Simulation summary

We ran DFT (r2SCAN) on In4Rh2Y3 (P-6, hexagonal) and found that its CIELAB lightness is 77, its a* (CIELAB colour) is -1, its CIELAB b* (+ yellow, − blue) is 3 and its chroma (C*ab) is 3.